formula	space group	case	functional	ionization potential (IP) [eV]
GeSiO<sub>4</sub>(100)	P-42<sub>1</sub>m	4.3 Å thick film	vdW-DF-C09	8.64